Simulation summary

## CaAlSn in #194
r²SCAN results
plasma energy: 1.82 eV
root mean square (RMS) electron velocity on the Fermi surface: 5.49 ×10⁵ m/s
ρ_0λ product: 85.4 ×10⁻¹⁶ Ω m²
lowest plasma frequency ω_p: 1.44 eV
maximum Drude plasma frequency: 1.98 eV
ρ_0λ along the best axis: 70.9 ×10⁻¹⁶ Ω m²

## TlAg3Cl2F6 in #12
r²SCAN results
distance between the nearest thallium and fluorine atoms: 2.17 Å
distance between the nearest silver and fluorine atoms: 2.26 Å
distance between the nearest silver and chlorine atoms: 2.45 Å

## BaLaMnN4 in P21/m
r²SCAN results
C44: 26.7 GPa
C55: 29.2 GPa
C66: 22.3 GPa
C15: -21.7 GPa
C25: 1.4 GPa
C35: -8.9 GPa

## Hf4Co3Rh in #166
r²SCAN results
remark: metallic, and in good metals electrons carry most of the heat
bulk modulus divided by modulus of rigidity: 2.04
longitudinal sound velocity: 4.59 km s⁻¹
transverse acoustic velocity: 2.50 km s⁻¹
Debye sound velocity v_D: 2.79 km s⁻¹
characteristic Debye temperature Θ: 327 K
amorphous limit of the lattice thermal conductivity: 0.83 W m-1 K-1